crystal  space group  system  functional  result
CuCd2GaTe4  I-42m  -  HSE  theoretical min. direct gap 1.32 eV; bandgap calculated with spin–orbit coupling (SOC) 1.05 eV; ρ_calc 5.74 g/cm3; energy relative to the most stable decomposition products 21 meV per atom
Al4Sb3As  P-43m  -  r²SCAN+rVV10  ρ_calc 4.14 g/cm3; energy relative to the most stable decomposition products 25 meV per atom; energy of cohesion 3.61 eV/atom
SrPbGeO4  P2_12_12_1  wavelength: 589  HSE06 with independent particles, at long wavelengths  static refractive index (HSE06, independent-particle approximation) 1.92; long-wavelength birefringence in the independent-particle approximation with HSE06 bands 0.008
Sr5Nb3O13  P6_3/m  -  r²SCAN  largest atomic magnetic moment 0.91 Bohr magnetons; saturation magnetization 0.00 T; energy advantage of parallel spin alignment over the best alternative arrangement -7 meV per magnetic atom
Zr2TlN  P63/mmc  -  Boltzmann equation in the hybrid HSE06  wave-like tunneling fraction of κ_L at 300 K from the Boltzmann transport equation with HSE06 0.39 %; HSE06-BTE average phonon linewidth normalized by frequency at 300 K 0.58 %
HfSiSe  P4/nmm  -  Ziman's formula (on r²SCAN's electron-phonon coupling, with PBEsol's spin-orbit correction)  r2SCAN phonon-limited temperature coefficient of resistivity α at 300 K with any correction for spin-orbit coupling 0.395 % per K
Cr5SiB2  I4/mcm  -  G0W0 from r²SCAN  G0W0 quasiparticle lifetime of electrons 2 eV above the Fermi level 3.8 fs; electron λ_inel (2 eV, G₀W₀) 0.5 nm; electron λ_inel (5 eV, G₀W₀) 0.2 nm; quasihole lifetime at 2 eV from one-shot GW 5.7 fs; inelastic mean free path (IMFP) of 2 eV holes from G₀W₀ 0.6 nm
NaZn2InTe4  I-42m  (110) surface  r²SCAN  surface energy σ 0.25 J m⁻²